Within r2SCAN, SrNbO3 (100) in No. 140 (5.7 Å thick film) is found to have a γ_surf of 1.38 J m⁻².

Within PBEsol+DMFT, La2NiCuGe2 (11-20) in No. 187 (4.2 Å thick film) is found to have a largest paramagnetic-state d-shell local moment at long times of 0.189 Bohr magnetons, a largest instantaneous d-shell magnetic moment of 1.003 Bohr magnetons and a m*/m_band of 1.195.

Substitutional Si on the B site (Si_B) (site 3 of 4) in Al4B4N7P in No. 6 (doped with 25% silicon) was studied in HSE06, where its density of electronic states g(E) within roughly 0.4 eV on either side of the Fermi level equals 0.048 states/eV per atom.

K2CuCoH6 (11-20) in No. 164 (8.3 Å thick film) was studied in PBEsol, where its ionisation energy equals 3.15 eV.

Substitutional Cd on the Au site (Cd_Au) in Ag3AuSe2 in No. 155 (1/4 substitution) was studied in r2SCAN, where its calculated HOMO-LUMO energy gap ΔE_HL equals 0.000 eV.

Ti4VBi2 in No. 140 was studied in PBEsol, where its calculated electronic band gap equals 0.00 eV.

Within HSE06, Se substituting for Ge (6-fold site) in CaGe2O5 in Pbam (1 in 8) is found to have an a-axis lattice constant of 7.484 Å, a length of lattice vector b of 8.314 Å, a lattice parameter c of 5.753 Å, a mean dopant-site bond length (CN = 6) of 2.039 Å and a lattice volume change on a per-atom basis of 3.029 %.

Within HSE06, Hf4MnRh3 (110) in No. 123 (9.1 Å thick film) is found to have a work function φ of 4.18 eV.

Within r²SCAN+rVV10, a neutral Cl vacancy (V_Cl) (site 1 of 2) in Na2AgPbCl6 in No. 146 (cell size N_atoms = 30) is found to have a density of electronic states g(E) within roughly 0.4 eV on either side of the Fermi level of 0.232 states/eV per atom.

A neutral Cu-on-Ag antisite defect (Cu_Ag) in Sc4AgCu2Al in No. 166 (cell size N_atoms = 32) was studied in HSE06, where its density of electronic states g(E) within roughly 0.4 eV on either side of the Fermi level equals 0.564 states/eV per atom.

A neutral Nb vacancy (V_Nb) (site 1 of 3) in Nb5Ge in No. 65 (cell size N_atoms = 24) was studied in HSE06, where its density of electronic states g(E) within roughly 0.4 eV on either side of the Fermi level equals 0.664 states/eV per atom.

Substitutional Fe on the Ni site (Fe_Ni) in LaNi2Ga in No. 166 (1/16 substitution) was studied in r2SCAN, where its density of electronic states g(E) within roughly 0.4 eV on either side of the Fermi level equals 0.710 states/eV per atom.